- In2GaAs3 [P-3m1]: SCAN (remark: doubtful) near-Fermi-level density of states (DOS, window half-width ≈ 0.2 eV) 0.464 states/eV per atom
- HfNbC2 [R-3m], on the lattice of HfZrC2: DFT-LDA near-Fermi-level density of states (DOS, window half-width ≈ 0.2 eV) 0.339 states/eV per atom, average vF 6.046 10⁵ m/s
- B2 W0.5Mo0.5 [Pm-3m]: GGA-PBEsol near-Fermi-level density of states (DOS, window half-width ≈ 0.2 eV) 0.535 states/eV per atom, orientationally averaged unscreened plasma frequency 7.700 eV, directionally averaged resistivity–mean free path product 6.928 10⁻¹⁶ Ω m²
- TiVC2 [P-4m2], fixed TiSiC2 cell: WC near-Fermi-level density of states (DOS, window half-width ≈ 0.2 eV) 0.467 states/eV per atom, average vF 3.916 10⁵ m/s
- Sc2GaC2 [I4/mmm]: r2SCAN+rVV10 near-Fermi-level density of states (DOS, window half-width ≈ 0.2 eV) 0.377 states/eV per atom
- TiMo [Pm-3m]: DFT-LDA near-Fermi-level density of states (DOS, window half-width ≈ 0.2 eV) 1.594 states/eV per atom, average vF 4.410 10⁵ m/s, orientationally averaged unscreened plasma frequency 8.933 eV, directionally averaged resistivity–mean free path product 3.594 10⁻¹⁶ Ω m²
- HgMgBi [P4/nmm]: GGA-PBEsol (remark: doubtful) near-Fermi-level density of states (DOS, window half-width ≈ 0.2 eV) 0.433 states/eV per atom
- TaNb2C3 [P-3m1]: DFT-LDA near-Fermi-level density of states (DOS, window half-width ≈ 0.2 eV) 0.319 states/eV per atom
- CaGa2 [R-3m], fixed CaSi2 cell: DFT-LDA near-Fermi-level density of states (DOS, window half-width ≈ 0.2 eV) 0.822 states/eV per atom, average vF 5.035 10⁵ m/s
- B1 SiC: r²SCAN near-Fermi-level density of states (DOS, window half-width ≈ 0.2 eV) 0.106 states/eV per atom, total energy with respect to the P63mc structure (form 1) 838.9 meV/atom
- ordered PtGe0.5Si0.5 [Pmm2], fixed Ni2GeSi cell: GGA-PBE near-Fermi-level density of states (DOS, window half-width ≈ 0.2 eV) 0.107 states/eV per atom
- BaSn5 [P6/mmm], fixed BaAu5 cell: r²SCAN near-Fermi-level density of states (DOS, window half-width ≈ 0.2 eV) 0.465 states/eV per atom